We ran r²SCAN on a slab cut parallel to the (001) plane of HfNb$_6$Mo$_2$ (film thickness ~9 Å, plane indexed on the ordered lattice, Ta replacing the outermost Nb atoms) and found that its theoretical band-gap energy is 0.00 eV.
When SnSeTe (C2) is calculated with HSE06, the theoretical band-gap energy is 0.91 eV.
When Ba$_3$SiS$_2$O$_3$ (R3m, No. 160) is calculated with HSE06, the theoretical band-gap energy is 4.22 eV.
When a (110)-oriented VCrRuGa surface (F-43m, No. 216) (8.4 Å thick layer) is calculated with WC (remark: doubtful), the theoretical band-gap energy is 0.00 eV.
When RbKZnGe (Amm2, No. 38) is calculated with evGW0@r2SCAN, the theoretical band-gap energy is 1.13 eV.
When RuSnPb$_7$ (P-6, No. 174) is calculated with PBEsol, the theoretical band-gap energy is 0.00 eV.
When a two-dimensional (2D) nanosheet of AgC$_4$N$_3$ (Ima2, No. 46) (1L) is calculated with HISS, the theoretical band-gap energy is 5.32 eV.
When a (101)-oriented tetragonal CaCl$_2$ surface (10.4 Å thick layer) is calculated with HSE06, the theoretical band-gap energy is 6.29 eV. Experimentally, bulk CaCl2 (Pnnm) has a band gap of 10.5 eV (single crystal, XPS and quantum yield).